crystal	symmetry	system	theory	remark	result
AlH(CH3)2Cl* dissociation into AlH(CH3)Cl* and CH3* on the Al/Sc-terminated Al3Sc(111) surface	-	-	harmonic transition-state theory on r2SCAN+rVV10//rev-vdW-DF2	the same calculation in rev-vdW-DF2 missed its lab check on barriers	log10 of the forward rate constant in s⁻¹ (200 °C) 2.1; log10 of the forward rate constant in s⁻¹ (300 °C) 3.9; log10 of the forward rate constant in s⁻¹ (400 °C) 5.1; log10 of the backward rate constant in s⁻¹ (300 °C, per site at unit coverages) 4.1
Pbcn ZrO2 (101) slab in vacuum (8 cation layers)	-	top and bottom surfaces each with 2 H2O added per 41 Å², Miller indices of the 5.0 × 5.6 × 5.2 Å cell	PBEsol on r2SCAN+rVV10 geometries	not checked against measurements	energy of the crystal that it was cut from relative to the bulk monoclinic (P21/c) phase 159.5 meV per cation
polar orthorhombic (Pca21) HfO2	-	(011) film at -3% biaxial strain	r2SCAN+rVV10	-	mean Bader charge of Hf 2.72 e; mean Bader charge of O -1.36 e
perovskite phase of KTaO3	-	(001) film, -2% epitaxial strain, P4mm structure, pseudocubic cell with a ≤ b	r2SCAN+rVV10	this method missed its lab check; the cell is polar, so this may be a frozen ferroelectric's response; r2SCAN+rVV10 missed a lab check of how strain shifts anatase's soft mode; the soft mode is very sensitive to the pseudopotentials	soft-mode frequency along a 170 cm-1; soft-mode frequency along b 170 cm-1; soft-mode frequency along c 188 cm-1; soft-mode share of the ionic permittivity along a 0.54; soft-mode share of the ionic permittivity along b 0.54; soft-mode share of the ionic permittivity along c 0.13
gaseous IrHF2	-	name: difluorohydridoiridium	B2GP-PLYP-D3(BJ)//ωB97X-D3(BJ)	not checked against measurements	vertical ionization energy 10.47 eV; adiabatic ionization energy 10.41 eV; vertical electron affinity 2.10 eV; adiabatic electron affinity 2.44 eV; anion vertical detachment energy 2.80 eV
InP (indium phosphide)	F-43m	ordered alloy with gallium at a site fraction x = 1/4 on the indium sublattice, In3GaP4 (P-43m), uncharged cell, pure shear stress on (111) along [11-2], other stresses zero	PBEsol	-	true shear stress (at 21% shear strain) 3.88 GPa; true shear stress (at 24.5% shear strain) 4.14 GPa; true shear stress (at 28% shear strain) 4.31 GPa; true shear stress (at 31.5% shear strain) 4.36 GPa; true shear stress (at 35% shear strain) 4.31 GPa; true shear stress (at 38.5% shear strain) 4.13 GPa
monoclinic As2Se3	P21/c	Mg on As's site, on the 4e site with 3 Se neighbours at a mean 2.42 Å, with the pure elements as reservoirs	r2SCAN+rVV10 with HSE06 band edges	not checked against measurements	formation energy with Fermi level in mid gap -1.55 eV; most stable charge with Fermi level in mid gap -1 e
SiC	P63mc	P on Si's site at the C core of the basal 30° Shockley partial, 4H polytype, Burgers vector 1/3⟨1-100⟩, line along ⟨11-20⟩, glide plane (0001), core structure: glide set, with its core atoms paired along the line, one defect per 12.3 Å of line	r²SCAN	this method missed its lab check in Si	binding energy to the dislocation (positive if they attract, Fermi level 0.44 eV above the valence band) 0.31 eV; binding energy to the dislocation (positive if they attract, Fermi level 1.85 eV above the valence band) 1.37 eV
gaseous BF3(OMe2)	-	name: (dimethyl ether)trifluoroboron	ωB97M-V//ωB97X-D3(BJ)	not checked against measurements	vertical ionization energy 12.13 eV; adiabatic ionization energy (the cation is in loosely held pieces) 10.18 eV; adiabatic electron affinity (the anion is in loosely held pieces) 0.91 eV
SiH3SiH2 on Cl-precovered Mo(110) (5.3 Cl/nm²)	-	surface cell area 1.12 nm²	r2SCAN+rVV10//rev-vdW-DF2	the same calculation in rev-vdW-DF2 missed its lab check on clean surfaces; the layer rearranges into a higher form than its reference, and a lower one may exist; an adsorbate has partly split; an adsorbed state may be short-lived	formation energy (against SiH4(g) and H2(g)) -2.19 eV; change in adsorption energy from the clean surface (positive if weaker) 0.28 eV
oxygen vacancy (V_O) in the vicinity of the Al2O3/Si(001) interface	-	6.7 Å into the amorphous Al2O3 from interface 1, the upper (001) face of Si against Al2O3, at a site bonded to 3 Al, Fermi level at the VBM of Si, against O2 molecules	HSE06	one site in one model; not checked against measurements	formation energy (charge 0) 5.55 eV
reaction Ir(chd)* + O* → Ir* + cyclo[CH(O)CHCH2CH2CHCH]* on Ir(211)	-	chd: 1,3-cyclohexadiene	harmonic transition-state theory on rev-vdW-DF2	this method missed its lab check on barriers; the barrier may be far too high, as the path may not begin at the reactant's lowest pose	log10 of the forward rate constant in s⁻¹ (200 °C, per site at unit coverages) -25.2; log10 of the forward rate constant in s⁻¹ (300 °C, per site at unit coverages) -18.4; log10 of the forward rate constant in s⁻¹ (400 °C, per site at unit coverages) -13.6; log10 of the backward rate constant in s⁻¹ (300 °C, per site at unit coverages) -4.6
amorphous SiO2	-	one Ar atom	rev-vdW-DF2 on r2SCAN+rVV10 geometries	not checked against measurements; a learned potential made the glass	barrier to permeation (highest point of the easiest path through the glass, relative to the free gas, median over 5 cells) 1.24 eV; barrier to diffusion (highest point of the easiest path through the glass, relative to the lowest site, median over 5 cells) 1.39 eV
SiH2I(ads) → SiHI(ads) + H(ads) on tetragonal MoSi2(110) (Mo/Si termination)	-	-	r2SCAN+rVV10//rev-vdW-DF2	not checked against measurements	reaction energy (each species adsorbed separately) 0.21 eV
Zr-substitutional Cr in freestanding ML 1T-ZrSe2	-	-	HSE06	the spin is unsure; may be a broken-symmetry spin state; a carrier spreads over the cell; such sites, shapes and spins missed their lab check	net spin moment (charge 0) 2 μB
anatase (titanium dioxide)	-	La_Ti defect	r²SCAN	-	distance from the La atom to its nearest neighbour, O (charge +3) 2.19 Å; displacement of the La atom from the lattice site (charge +3) 0.60 Å; distance from the La atom to its nearest neighbour, O (charge -1) 2.19 Å; displacement of the La atom from the lattice site (charge -1) 0.10 Å
NH3 adsorbed on Ru(0001) precovered with 1.9 chd per nm²	-	1.59 nm² cell, chd: 1,3-cyclohexadiene	rev-vdW-DF2	this method missed its lab check on clean surfaces	adsorption energy (negative if bound) -0.91 eV
fourth transition state in the aqueous cleavage of the Si-Ge bond of SiH2(GeH3)-GeH3 (a cluster model of SiGe) by F⁻	-	3 further explicit waters, etchant at 1 mol/L, associative path; at this point: H transfer	B3LYP-D4/C-PCM	-	Si-Ge distance (bond to the leaving group) 4.232 Å; magnitude of the imaginary frequency 1262 cm-1
GaAs (gallium arsenide)	F-43m	Ca_Ga at the ESF on the (111) plane, charge state -1	r2SCAN (VASP)	not checked against measurements; uncertain by about 0.005 eV from the potential step across the fault	segregation energy (on the site nearest the fault plane, negative if bound, from the side of the polar fault on which the guest's energy is lower) -0.110 eV; segregation energy (on the lowest site near the fault, negative if bound, from the side of the polar fault on which the guest's energy is lower) -0.114 eV
MoF6 adsorbed on bare Ti(0001)	-	coverage 0.84 per nm², intact	r2SCAN+rVV10	the slab's magnetism is unchecked; the slab's magnetism is probably much exaggerated; at best metastable, as a reacted form is lower in r2SCAN+rVV10; a bond of the surface opens	deformation energy of the surface 1.55 eV; deformation energy of the adsorbate 5.46 eV; interaction energy of the deformed adsorbate and surface -12.06 eV; nonlocal dispersion term of the adsorption energy -0.38 eV
the gas-phase dissociative electron attachment e⁻ + Zn(iPr) → Zn + iPr⁻	-	-	B2GP-PLYP-D3(BJ)//ωB97X-D3(BJ)	not checked against measurements	thermochemical threshold energy at 0 K 0.65 eV
(0001) LaF3	-	ligand transfer F* + BCl3 → Cl* + BFCl2, which hands Cl to a top La atom (originally bonded to 9 F), 1.33 nm² surface cell	HSE06-D3(BJ)//r2SCAN+rVV10	not checked against measurements	adsorption energy before reaction (negative if bound) -1.42 eV; reaction energy (from the separated reactants to the separated products) -0.84 eV; reaction energy (from the separated reactants to the adsorbed products, before desorption) -1.31 eV; desorption energy of the gaseous product 0.47 eV
gas-phase formation of Rh(CH2CHCH2)2(C2H5) and Al(CH2CHCH2)(C2H5)2 from Rh(CH2CHCH2)3 and Al(C2H5)3 via ligand exchange	-	-	PW6B95-D3(BJ)//ωB97X-D3(BJ)	not checked against measurements; DFT didn't confirm the whole path; part of the path wasn't followed, so the barrier may be higher	transition-state enthalpy at 298 K (relative to the separated reactants, singlet path, step 1 of 2) 10.8 kJ/mol
α-tin monoxide	P4/nmm	Si_i defect	HSE06	-	distance from the Si atom to its nearest neighbour, O (charge +1) 1.73 Å; distance from the Si atom to its nearest neighbour, O (charge 0) 1.68 Å